The (103) surface plane of Nd5NSe4 [P-1, No. 2] was studied in DFT-r2SCAN, where its r2SCAN-calculated energy of nondissociative adsorption of NH3 equals -0.83 eV.
Within r²SCAN+rVV10, GaAl31Sb38 [R3] is found to have a shear modulus μ of 28 GPa and a Young's modulus (Y) of 72 GPa.
Mo3ReSi8 [Pmn2_1, No. 31] was studied in DFT-r2SCAN, where its shear modulus μ equals 153 GPa and its Young's modulus (Y) equals 369 GPa.
SrLaAsTe [R3m, No. 160] was studied in r²SCAN+rVV10, where its theoretical density equals 5.39 g/cm³, its energy above the convex hull of competing phases equals 73 meV atom⁻¹ and its cohesion energy equals 4.80 eV atom⁻¹.
Fe2Cr3O12 [P2_1/c, No. 14] was studied in r²SCAN+U+rVV10, where its theoretical density equals 3.25 g/cm³ and its energy above the convex hull of competing phases equals 15 meV atom⁻¹.
AuTaWO6 [C222_1, No. 20] was studied in r²SCAN+U, where its shear modulus μ equals 41 GPa and its Young's modulus (Y) equals 111 GPa.
TiFeCoSi [R-3m, No. 166] was studied in DFT-r2SCAN, where its theoretical density equals 6.86 g/cm³, its energy above the convex hull of competing phases equals 35 meV atom⁻¹, its cohesion energy equals 5.26 eV atom⁻¹ and its total density of states (TDOS) at E_F equals 0.23 per eV per atom.
Within DFT-r2SCAN, BaLaCuTiO6 [P4/mmm, No. 123] is found to have a first-step weight loss due to O2 release of 1.7 %.
Within r²SCAN+rVV10, ZnBeTe2 [I-42d, No. 122] is found to have a bulk modulus of 56 GPa.
Within B3LYP, Bi5AlTiSi5O21 [P1, No. 1] (spin polarization neglected) is found to have a calculated energy gap of 4.50 eV.
Within r²SCAN+U, KCu3Ni3In(P2O7)4 [P2] is found to have a theoretical density of 4.15 g/cm³ and an energy above the convex hull of competing phases of 41 meV atom⁻¹.
The (100) surface plane of W2O7 [I-4, No. 82] was studied in DFT-r2SCAN (remark: may be polar), where its surface energy equals 0.81 J/m^2.
ZrVGe [P4/nmm, No. 129] was studied in DFT-r2SCAN, where its largest atom-resolved magnetic moment equals 0.94 μB, its magnetization equals 0.00 T, its abs(P(E_F)) equals 0.00 % and its energy change from FM to the most stable non-FM ordering equals -12.3 meV per magnetic atom.
Within DFT-r2SCAN, Hf6IrGa2 [I4/mcm, No. 140] is found to have a cell volume per atom of 19.5 A^3/atom.
NaLi2VSi4O12 [P-1, No. 2] was studied in DFT-r2SCAN, where its formation enthalpy equals -2.79 eV atom⁻¹.
Within DFT-r2SCAN, Cd3SnSF6 [R3m, No. 160] is found to have a bulk modulus of 93 GPa.
An interstitial H atom (H_i) in TiSn5O12 [P2/c, No. 13] was studied in the study of a defect in HSE06 (with r²SCAN+rVV10's lattice and size correction), where its HSE06 defect formation energy of interstitial hydrogen in the +1 charge state (Fermi level at the VBM, H2 gas reservoir) equals -2.57 eV.
Within G0W0 with spin-orbit coupling, Ac4CdP4Te [P3m1, No. 156] is found to have a calculated energy gap of 0.77 eV.
Within r²SCAN+rVV10, GdHg3Cd12PS15 [R3m, No. 160] is found to have a cell volume per atom of 25.5 A^3/atom.
Within DFT-r2SCAN, the (101) surface plane of Be15Al2Si15P32 [P-4, No. 81] is found to have a surface energy of 1.20 J/m^2.
TiTaIr2 [P4/mmm] was studied in DFT-r2SCAN, where its cell volume per atom equals 15.4 A^3/atom.
Within the study of doping limits (r²SCAN, against HSE06's band edges), Cs2NdTbTe4 [Pmma] is found to have an E_CBM − E_pin for n-type doping of -0.95 eV and a p-type pinning energy relative to the VBM of -0.41 eV.
The (110) surface plane of La3Si2O [C2/c, No. 15] was studied in DFT-r2SCAN (remark: on (110), next to La and Si), where its DFT-r2SCAN reaction barrier for H2 dissociation from the adsorbed molecular precursor equals 0.07 eV, its final-state energy for H2 dissociation onto adjacent sites (r2SCAN) equals -0.39 eV and its E_TS(H2 dissociation, r²SCAN) equals -0.07 eV.
BaCa3(O2)4 [P2/c, No. 13] (start: r²SCAN) was studied in G0W0 from r²SCAN, where its lowest direct r2SCAN+G0W0 bandgap equals 5.31 eV and its ΔE_g (direct minus fundamental, G0W0 from r²SCAN) equals 0.00 eV.